According to PBEsol, the Ni₂GeSi (010) surface [P2₁/m, monoclinic] (thickness t = 6.7 Å) has an average nearest-neighbor distance of 2.266 Å, an extent of the slab's atomic coordinates along the surface normal of 5.231 Å and a smallest interatomic separation of 2.234 Å.
According to PBEsol, the (11-20) surface of TaGe2Sb [R3m] (5.5 Å film) has an average nearest-neighbor distance of 2.634 Å, an extent of the slab's atomic coordinates along the surface normal of 4.469 Å and a smallest interatomic separation of 2.524 Å.
According to PBE, the In₅NAs₄ (11-20) surface [R3m, rhombohedral] (thickness t = 4.2 Å) has an average nearest-neighbor distance of 2.465 Å, an extent of the slab's atomic coordinates along the surface normal of 2.936 Å and a smallest interatomic separation of 2.099 Å.
At the PBEsol level, the CoNiGeSi (010) surface [Pmc2₁, orthorhombic] (thickness t = 11.7 Å) shows an average nearest-neighbor distance of 2.265 Å, an extent of the slab's atomic coordinates along the surface normal of 10.34 Å and a smallest interatomic separation of 2.218 Å.